{"compound": "Fe₄V", "space_group": "P4₂/m", "method": "r2SCAN", "volume magnetization μ0M [T]": 1.49, "spin polarization at EF [%]": -3}
{"compound": "ZrAg₆F₁₂", "space_group": "R3̄", "method": "r2SCAN", "volume magnetization μ0M [T]": 0.080, "spin polarization at EF [%]": -100}
{"compound": "Rh₂ZnCuLa₄O₁₂", "space_group": "P1̄", "method": "r2SCAN+U", "volume magnetization μ0M [T]": 0.14}
{"compound": "Cs2CuAmBr6", "space_group": "Fm-3m", "method": "r2SCAN+rVV10", "volume magnetization μ0M [T]": 0.21, "spin polarization at EF [%]": 100}
{"compound": "hexagonal Pu₂O₃", "method": "r2SCAN", "volume magnetization μ0M [T]": 1.56}
{"compound": "Rb5F6", "space_group": "C2/m", "method": "r2SCAN", "volume magnetization μ0M [T]": 0.043, "spin polarization at EF [%]": -100}
{"compound": "ZrSi₆₄", "space_group": "P4̄3m", "method": "r2SCAN", "volume magnetization μ0M [T]": 0.019, "spin polarization at EF [%]": -63}
{"compound": "Sn₅La₈S", "space_group": "I4̄", "method": "r2SCAN", "volume magnetization μ0M [T]": 0.046, "spin polarization at EF [%]": 47}
{"compound": "Eu5Bi3", "space_group": "P63/mcm", "method": "r2SCAN+rVV10", "volume magnetization μ0M [T]": 1.52, "spin polarization at EF [%]": 99}
{"compound": "PdNiF₆", "space_group": "R3̄", "method": "r2SCAN+U", "volume magnetization μ0M [T]": 0.25, "measured": "saturation moment per atom = 0.177 μB (LiSbF6 type, 4.2 K, magnetization vs 1/H)"}
{"compound": "Na2Cu7O2(SeO3)4Cl4", "space_group": "P-1", "method": "r2SCAN", "volume magnetization μ0M [T]": 0.074}
{"compound": "InRhCa₂Sr", "space_group": "P4/mmm", "method": "r2SCAN", "volume magnetization μ0M [T]": 0.062, "spin polarization at EF [%]": 16}
{"compound": "MnSe₂", "space_group": "R3̄m", "method": "r2SCAN+rVV10", "volume magnetization μ0M [T]": 0.54, "spin polarization at EF [%]": 92, "measured": "MnSe2 (P-3m1): saturation moment per atom = 1.3 μB (monolayer, film, approximate, MBE-grown on GaSe-seeded GaAs)"}
{"compound": "K3Ce2YS6", "space_group": "C2/m", "method": "r2SCAN+rVV10", "volume magnetization μ0M [T]": 0.072}
{"compound": "Pu3Cl3F5", "space_group": "P-62m", "method": "r2SCAN+U", "volume magnetization μ0M [T]": 0.72, "spin polarization at EF [%]": 100}
{"compound": "ZrCo₂Ge", "space_group": "Fm3̄m", "method": "r2SCAN", "volume magnetization μ0M [T]": 0.42, "spin polarization at EF [%]": 100}
{"compound": "Ni₉Sc₂La", "space_group": "R3̄m", "method": "r2SCAN", "volume magnetization μ0M [T]": 0.11, "spin polarization at EF [%]": -36}
{"compound": "Na2PuBr5", "space_group": "Cmcm", "method": "r2SCAN+rVV10", "volume magnetization μ0M [T]": 0.21}
{"compound": "Fe₂CuSr₃O₉", "space_group": "P3̄m1", "method": "r2SCAN+U", "volume magnetization μ0M [T]": 0.41, "spin polarization at EF [%]": -25}
{"compound": "Ta₃UCs₂O₁₂", "space_group": "R3̄m", "method": "r2SCAN", "volume magnetization μ0M [T]": 0.030, "spin polarization at EF [%]": -49}
{"compound": "PuBaTlCl₆", "space_group": "Cc", "method": "r2SCAN+U", "volume magnetization μ0M [T]": 0.22}
{"compound": "Mn₃Zn₃O₈", "space_group": "C2/m", "method": "r2SCAN+U", "volume magnetization μ0M [T]": 0.87}
{"compound": "Cs₂EuC₂O₆", "space_group": "R3̄m", "method": "r2SCAN", "volume magnetization μ0M [T]": 0.43}
{"compound": "VMn₂Tl₂Te₆", "space_group": "C2/m", "method": "r2SCAN+rVV10", "volume magnetization μ0M [T]": 0.33, "spin polarization at EF [%]": 82}
{"compound": "ZnPt₆Ru", "space_group": "P4/mmm", "method": "r2SCAN", "volume magnetization μ0M [T]": 0.37, "spin polarization at EF [%]": 3}
{"compound": "Co₂Ti₃VP₆O₂₄", "space_group": "P1", "method": "r2SCAN+U", "volume magnetization μ0M [T]": 0.080}
{"compound": "NbCo8", "space_group": "I4/mmm", "method": "r2SCAN", "volume magnetization μ0M [T]": 1.37, "spin polarization at EF [%]": -56}
{"compound": "Mn₄SrO₈", "space_group": "C2/m", "method": "r2SCAN+U", "volume magnetization μ0M [T]": 0.90}
{"compound": "Ni₈Mg₃Ca", "space_group": "R3m", "method": "r2SCAN", "volume magnetization μ0M [T]": 0.18, "spin polarization at EF [%]": -41}
{"compound": "VMg₃₀CuO₃₂", "space_group": "Pmmm", "method": "r2SCAN+U", "volume magnetization μ0M [T]": 0.039}
{"compound": "TiTaB", "space_group": "Cmcm", "method": "r2SCAN", "volume magnetization μ0M [T]": 0.27, "spin polarization at EF [%]": 8}
{"compound": "Li4(O2)9", "space_group": "P21/c", "method": "r2SCAN", "volume magnetization μ0M [T]": 0.52}